First-principles data

| crystal | symmetry | functional | result |
|---|---|---|---|
| Sr$_{2}$In$_{5}$Sn$_{4}$ | C2/m, #12 | r2SCAN | 5p orbital population per Sn atom (occupied states) 2.8; occupied Sn 5p band centre relative to E$_{F}$ -2.50 eV |
| Na$_{2}$Ga$_{2}$SiS$_{6}$ | Fdd2, #43 | r2SCAN | 4s orbital population per Ga atom (occupied states) 1.0; VBM-referenced center of mass of the occupied Ga 4s partial DOS -7.11 eV; 4p orbital population per Ga atom (occupied states) 1.7; 3p orbital population per Si atom (occupied states) 2.2; 3p orbital population per S atom (occupied states) 4.7; VBM-referenced center of mass of the occupied S 3p partial DOS -1.94 eV |